Computed values

PbFeSb2Te5 [P42/m] / r2SCAN+rVV10 / volume 33 Å³/atom